Simulation summary

crystal, space group, method, result
Hf2TlC, P63/mmc, r2SCAN meta-GGA, ρλ along the worst axis 82.2 ×10⁻¹⁶ Ω m²
LaNi4Al, Cmmm, r2SCAN meta-GGA, ρλ along the worst axis 23.7 ×10⁻¹⁶ Ω m²
NbMnNiPt, Pmmm, r2SCAN meta-GGA, ρλ along the worst axis 24.2 ×10⁻¹⁶ Ω m²; spin polarization of the current -56 %
La4AsSe3, I4/mmm, r2SCAN+rVV10, ρλ along the worst axis 18.2 ×10⁻¹⁶ Ω m²
NiPd5Al6, Immm, r2SCAN meta-GGA, ρλ along the worst axis 10.5 ×10⁻¹⁶ Ω m²
In4Ga3Sn2, C2/c, r2SCAN meta-GGA, ρλ along the worst axis 16.9 ×10⁻¹⁶ Ω m²
ZrAgZn2, Cmcm, r2SCAN meta-GGA, ρλ along the worst axis 15.8 ×10⁻¹⁶ Ω m²
Ba5Rh2Ag, I4/mcm, r2SCAN meta-GGA, ρλ along the worst axis 38.0 ×10⁻¹⁶ Ω m²
ScHfPt, Pnma, r2SCAN meta-GGA, ρλ along the worst axis 34.3 ×10⁻¹⁶ Ω m²
Sc8GaAl2, Immm, r2SCAN meta-GGA, ρλ along the worst axis 75.7 ×10⁻¹⁶ Ω m²
La4ScTe5, R-3m, r2SCAN+rVV10, ρλ along the worst axis 17.1 ×10⁻¹⁶ Ω m²
Ca5Ag2Au2, Cmce, r2SCAN meta-GGA, ρλ along the worst axis 27.5 ×10⁻¹⁶ Ω m²
TiNiGe2, P4/nmm, r2SCAN meta-GGA, ρλ along the worst axis 18.0 ×10⁻¹⁶ Ω m²; spin polarization of the current 15 %
MnRhAs2, P-3m1, r2SCAN meta-GGA, ρλ along the worst axis 17.8 ×10⁻¹⁶ Ω m²; spin polarization of the current 55 %
AuIn2Te4, P3m1, r2SCAN+rVV10, ρλ along the worst axis 466 ×10⁻¹⁶ Ω m²
Zr7Co2Se2, Imm2, r2SCAN meta-GGA, ρλ along the worst axis 52.3 ×10⁻¹⁶ Ω m²